Calculated properties

AlN(0001) with 3/4 ML of F (1 ML = one per top-layer Al atom), surface Al atom (bonded to 3 N, and to N of the adsorbate; 1.6 Å below the adsorbate-free surface's top heavy atom) beside intact adsorbed SiMe3(NMe2), coverage 1.00 × 10¹⁴ cm⁻² | r2SCAN on r2SCAN+rVV10 geometries (remark: the slab has an unscreened polarization field; a bond of the surface opens) | ground-state Bader charge of Al 2.40 e | q_Bader(Al) with the core hole (hole charge included) 2.59 e
amorphous In-Ga-Zn oxide (In:Ga:Zn = 1:3:6), Ga atom (bonded to 4 O; 3.50 Å from the defect) at an O vacancy (charge +2; the missing O was bonded to 1 Ga and 3 Zn; nearest metals Zn at 2.0 Å, Zn at 2.1 Å, Zn at 2.1 Å, Ga at 2.5 Å and Zn at 3.2 Å) | r2SCAN meta-GGA (remark: not checked against measurements; a learned potential made the glass; without the cell's charged background, about 0.2 eV higher per unit of positive charge; with the core hole its sign may differ) | Ga 1s XPS binding energy shift (initial-state approximation) referenced to the mean of all Ga sites in the defect-free film -0.01 eV | initial-state gallium 1s core-electron binding energy minus that of the same atom without the defect 0.03 eV
a-GaZnO (Ga:Zn = 1:2), O atom (bonded to 2 Ga and 2 Zn at 1.84 to 2.11 Å), quenched sample no. 5, free of defects | r2SCAN with semicore states (remark: such values missed their lab check; a learned potential made the glass) | ¹⁷O quadrupolar coupling constant C_Q 2.01 MHz
SiH2Cl2* → SiHCl2* + H* on δ-Ni2Si(100) (b < a < c), Ni-terminated, 13.4 Si nm⁻² precoverage, lateral cell area: 1.05 nm² | rev-vdW-DF2 (remark: the surface itself rearranges) | stretched Si-H bond length in the TS geometry (bond breaking) 1.72 Å | imaginary frequency of the transition state (magnitude, rigid slab) 140 cm-1 | q_Bader(ads) at the TS -0.38 e | ZPVE correction to the forward barrier height -0.08 eV
hafnium diboride [P6/mmm, No. 191], AlB2 structure, under uniaxial tensile stress along [10-10] | r2SCAN meta-GGA | elastic strain energy per atom under a tensile strain of 12.5% 185.3 meV per atom | elastic strain energy per atom under a tensile strain of 13.8% 211.2 meV per atom | elastic strain energy per atom under a tensile strain of 15% 236.2 meV per atom
Se-substituted InGaZnO4 (R3m, 11.1% of the Ga sublattice, 1.4×10²¹ cm⁻³), Ga and Zn ordered into separate layers, periodic C1h impurity centers in the neutral charge state, lattice vectors from r2SCAN before doping, SOC off | LAK on r2SCAN geometries (remark: not checked against measurements; another form is close in energy, and other methods may prefer it; one dopant per cell can't show mixed charge states) | number of mobile carriers per dopant in the bands of the host 0.00
amorphous In-Ga-Zn oxide (In:Ga:Zn = 2:1:3), In atom (neighbours O at 2.20, 2.20, 2.24, 2.28 and 2.37 Å; nearest metal Zn at 2.99 Å; 2.13 Å from the defect) with the most spin in its sphere at an O vacancy with one H 2.9 Å away (charge 0; as H on metal; the missing O was bonded to 3 In; the metals nearest to the vacant site are In at 2.1 Å, In at 2.5 Å, In at 2.6 Å, Ga at 2.7 Å and Ga at 3.1 Å) | HSE06 on r2SCAN geometries (remark: not checked against measurements; a learned potential made the glass; the structure isn't a minimum in HSE06; it may ionize in a larger cell; this method's Ga and In couplings were 30 to 70% too small in two measured radicals; the isotropic part lacks core polarization; this form is never the stable one in HSE06) | ¹¹⁵In isotropic hyperfine coupling constant 5050 MHz | A_min(¹¹⁵In) (hyperfine principal value of smallest magnitude) 4975 MHz | intermediate-magnitude principal value of the ¹¹⁵In hyperfine tensor 4978 MHz | largest-magnitude eigenvalue of the In-115 hyperfine matrix 5198 MHz
β-Si3N4(0001) covered with OH (6.0 nm⁻²) and NH (6.0 nm⁻²), band of the symmetric C-H stretch of CH3 bonded to Si (3 modes per cell) at the reacting site after the step O-H* + SiMe3(NMe2) → O-SiMe3* + HNMe2, A_cell = 1.5 nm² | r2SCAN+rVV10 (remark: the product may have lower forms) | mean length of the bonds involved in the stretch 1.095 Å | Cartesian IFC between the bonded atoms in the bond direction 29.9 eV/Å²
a-InGaO (In:Ga = 1:2), Ga atom (bonded to 6 O; 3.94 Å from the defect) at interstitial H (charge +1; as a hydroxyl; nearest metals Ga at 2.6 Å, Ga at 2.6 Å, Ga at 2.7 Å, Ga at 3.1 Å and In at 3.3 Å) | r2SCAN meta-GGA (remark: not checked against measurements; a learned potential made the glass; includes a lasting rearrangement of the glass; without the cell's charged background, about 0.2 eV higher per unit of positive charge; with the core hole its sign may differ) | Ga 1s XPS binding energy shift (initial-state approximation) referenced to the mean of all Ga sites in the defect-free film 0.18 eV | initial-state gallium 1s core-electron binding energy minus that of the same atom without the defect 0.11 eV
rhombohedral barium metatitanate, substitutional Pd impurity at the Ti site | r2SCAN meta-GGA (remark: the spin is unsure; a lower state may be missing) | number of unpaired electrons per defect of charge -3 1 | number of unpaired electrons per defect of charge -4 0.0 | m_loc(Pd), q = -3, PAW-sphere projection 0.85 μ_B
layered hexagonal (held flat) AlN with Mg on 25% of the cation sites and Hf on 25% of the cation sites, with the dopants filling whole columns along c, fully relaxed Al24Mg12Hf12N48 supercell | HSE06 on r2SCAN+rVV10 geometries (remark: not checked against measurements) | ΔE relative to wurtzite 54.0 meV per formula unit
bilayer of GaSe-type Ga2SSe (S-Ga-Ga-Se from the bottom) on GaSe in AbbA BccB stacking, atomic planes listed from the bottom, A/B/C for anions, layers strained to share one in-plane unit cell | optB86b-vdW (remark: not checked against measurements) | VBM relative to the vacuum level above -5.568 eV | CBM vs. vacuum (top surface) -4.097 eV
an O vacancy in amorphous InGaZnO4 of low density (5.53 g/cm³), 168-atom sample no. 3 | DD-PBE0 + transition-state theory with r2SCAN prefactors (remark: a learned potential made the glass; not checked against measurements; corrected for the glass's own relaxation) | log10 of the frequency factor D0 for diffusion in cm²/s, charge +2, 100–400 °C -1.5
a-GaZnO (Ga:Zn = 2:1), Ga atom (bonded to 5 O; 3.59 Å from the defect) at an O vacancy holding one H (charge +1; as H on metal; the missing O was bonded to 3 Ga; nearest metals Ga at 1.7 Å, Ga at 2.1 Å, Ga at 3.0 Å, Ga at 3.0 Å and Zn at 3.1 Å) | r2SCAN meta-GGA (remark: not checked against measurements; a learned potential made the glass; without the cell's charged background, about 0.2 eV higher per unit of positive charge; with the core hole its sign may differ) | Ga 1s XPS binding energy shift (initial-state approximation) referenced to the mean of all Ga sites in the defect-free film 0.20 eV | initial-state gallium 1s core-electron binding energy minus that of the same atom without the defect 0.01 eV
rutile tin(IV) oxide, substitutional Ir impurity at the Sn site, charge +2, spin 1/2, about D2h symmetry, nucleus: Sn with 6 O at 2.05 to 2.08 Å, 5.87 Å from the atom with the most spin, mean of 4 alike | DD-PBE0 on HSE06 geometries (remark: the isotropic part lacks core polarization) | isotropic ¹¹⁹Sn hyperfine coupling constant A_iso 7.52 MHz | axial component b of the tin-119 hyperfine tensor (A∥ = A_iso + 2b) -0.70 MHz
amorphous Ru36Ta24C40, melt-quenched | DFT (PBEsol) (remark: some light atoms bonded to each other; a learned potential made the glass) | typical nearest-neighbour Ta–Ta separation 3.02 Å | representative nearest-Ru distance for Ta atoms 2.69 Å | representative nearest-C distance for Ta atoms 2.14 Å | typical nearest-neighbour Ru–Ru separation 2.66 Å | representative nearest-C distance for Ru atoms 2.01 Å | typical nearest-neighbour C–C separation 2.76 Å
amorphous SiO2 with 4.1 OH per nm², band of the Si-O stretch of O bonded to Hf and Si (mixed with the bend of OH bonded to Hf and Si; Si-O stretch of OH bonded to Si; the lower in wavenumber of 2 such; one mode per cell) at the reacting site before the step O-H* + (O)2HfCl2* → (O)3HfCl* + HCl (earlier: HfCl4 binds at O-H and loses Cl as HCl, then the grafted group loses Cl as HCl to another O-H), 1.5 nm² cell | DFT (PBEsol) (remark: one small patch, and a learned potential made the glass) | mean length of the bonds involved in the stretch 1.614 Å
pristine MgO(100), ordered monolayer of the phosphonic acid C4H11O3P (R-PO(OH)2 → RPO3H* + H*, R = butyl, H* on a surface anion), 2-molecule cell, 3.25 molecules/nm² | r2SCAN+rVV10 on rev-vdW-DF2 geometries (remark: this kind of calculation missed its lab check; such changes were mostly too negative) | coating-induced vacuum level shift without band bending 1.09 eV
cyclic CCHCH2CHCHCHCHCH adsorbed on the Rh(100) surface | rev-vdW-DF2 (remark: this method missed its lab check) | reaction energy of formation from gaseous CH4 and gaseous H2 6.52 eV
C on Si's site with added F near the interface of nitrided SiO2 on the polar faces of 4H-SiC, 0.7 Å into 4H-SiC from interface 1, Si face (0001) of 4H-SiC against nitrided SiO2 | HSE06 hybrid DFT (remark: one site in one model; not checked against measurements) | fluorine binding energy referenced to the isolated atom in the n-type limit (Fermi energy at the CBM of 4H-SiC, positive if favorable) 6.30 eV
bare Mo2N(001) in its β phase, ordered monolayer of the carboxylic acid C13H26O2 (R-COOH → RCOO* + ½ H2, R = dodecyl), 2-molecule cell, 3.69 molecules/nm² | BEEF-vdW on rev-vdW-DF2 geometries (remark: not checked against measurements; r2SCAN+rVV10's magnetism here may be an artefact) | φ (uncoated substrate) 4.06 eV
single oxygen vacancy near the interface between (100)-oriented orthorhombic Hf0.5Zr0.5O2 and the amorphous Al2O3 beneath it, 5.9 Å into the orthorhombic Hf0.5Zr0.5O2 from interface 1, total charge 0, reaction: among the atoms of the O vacancy + H2, a step that breaks Zr-H and Hf-H and forms Hf-H | r2SCAN meta-GGA (remark: one path at one site in one model; a more direct path may be much lower; the start was held apart, and is no minimum; a doubtful saddle; no saddle lies above both ends; only H's modes are counted; not checked against measurements) | zero-point energy of the transition state minus that of the reactant state, with hydrogen 0.000 eV | ZPE(TS) − ZPE(initial state), D isotope 0.000 eV | ZPE correction to the reverse activation energy (H) -0.028 eV | zero-point correction to the reverse barrier with deuterium -0.019 eV | zero-point energy correction to the reaction energy, with hydrogen 0.028 eV | ΔE_ZPE (reaction, D) 0.019 eV
amorphous phase of In-Ga-Zn-O with 1:1:2 cation stoichiometry, In atom (bonded to 5 O; 2.82 Å from the defect) at two interstitial H from a split H2 (charge 0; as one H on metal and a hydroxyl; the metals nearest to either H are Zn at 1.6 Å, Zn at 2.5 Å, In at 2.6 Å, In at 2.6 Å and In at 2.8 Å) | r2SCAN meta-GGA (remark: such values missed their lab check, which had only other elements; a learned potential made the glass) | ¹¹⁵In NQCC (C_Q) -141 MHz | quadrupole asymmetry parameter η 0.65
hexagonal AlN (layered, sheets fixed flat) with an average Y cation-site occupancy of 25% and the dopants limited to every second layer perpendicular to c, fully relaxed Al36Y12N48 supercell | r2SCAN+rVV10 | average Bader charge of Al 2.49 e | average Bader charge of Y 1.99 e | average Bader charge of N -2.37 e
zinc blende AlN doped with 4.17% Sb on the cation sites, unstressed, disorder represented by a single Al46Sb2N48 quasirandom cell | r2SCAN+rVV10 | ECN of Al 4.0 | mean bond length around Al 1.896 Å | ECN of Sb 4.0 | mean bond length around Sb 2.130 Å | ECN of N 3.9 | mean bond length around N 1.901 Å
aqueous conversion of [Ce(C3H2O4)2(H2O)4] (square antiprismatic, singlet, ligand bound by 4 carboxyl O) to [Ce(C3H2O4)2(H2O)3] (capped trigonal prismatic, singlet, ligand bound by 4 carboxyl O), balanced by liquid water; ligand, in any protonation state: malonate | ωB97M-V/SMD//B3LYP-D4 with no outer waters (remark: not checked against measurements) | standard ΔG at 25 °C 8.4 kJ mol⁻¹
Mo(110) (clean), band of the symmetric Mo-C stretch of CH3 bonded to three Mo (mixed with the rock of CH3 bonded to three Mo; one mode per cell) at the reacting site before the step Me* → CH2* + H* (earlier: Me is adsorbed alone), A_cell = 1.1 nm² | r2SCAN+rVV10 (remark: such values missed their lab check in r2SCAN+rVV10) | harmonic vibrational wavenumber ν̃ 402 cm-1
indium monophosphide, interstitial Sb, minimum-energy geometry along the jump path | r2SCAN meta-GGA (remark: a rival form or path lies close; this method missed its lab check) | relaxation volume ΔV_rel of the +3 charge state, Fermi energy at the valence band edge 41.2 Å3 | Ω_rel for q = +3 with EF at the conduction-band minimum 82.3 Å3
zirconium(III) nitride [Fm-3m, No. 225], freestanding 1.78-nm-thick (110)-oriented thin film, thickness of 11 atomic planes | r2SCAN meta-GGA (remark: magnetic here, unlike the bulk, perhaps spuriously) | largest atomic moment, m_max 0.28 μ_B | lowest site magnetic moment (largest moment taken as positive) -0.02 μ_B | net magnetic moment per 22-atom cell (sum of atomic moments) 0.53 μ_B
an O vacancy with added N near the interface of SiO2 on GaN(1-100), 0.7 Å into the amorphous SiO2 from interface 1 | r2SCAN meta-GGA (remark: one site in one model; includes a wider rearrangement of the stack; the same calculation in HSE06 missed its lab check) | thermodynamic charge-state transition energy (0/-1) from the valence band top of GaN 1.11 eV
unmodified titanium (0001), ordered monolayer of the amine C6H7N (R-NH2 → RNH2*, R = phenyl), 2-molecule cell, 4.49 molecules/nm² | rev-vdW-DF2 (remark: r2SCAN+rVV10's magnetism here may be an artefact; not every molecule is bonded to the surface; a ring has leant over, and binds through its carbons; without spin, though the layer may be magnetic) | mean number of adsorbate–substrate bonds 6.5 per molecule | mean C_ads–Ti_surf bond length 2.32 Å | N(molecule)–Ti(surface) bond length 2.15 Å
acid hydrolysis of the Si-O bond in Si(OH)3-OH by aqueous H3O⁺, 4 added explicit waters, c(etchant) = 1 mol/L, along the associative path | LC-ωPBE-D3(BJ)/SMD//B3LYP-D4 (remark: this method missed its lab check; probably too high, as the hydronium must stay beside the bond) | Δ‡G at 25 °C (greatest increase from the reactants or any preceding local minimum) 70.2 kJ mol⁻¹ | log10 of the Eyring rate constant per bond (s⁻¹) at 25 °C and 1 M etchant 0.5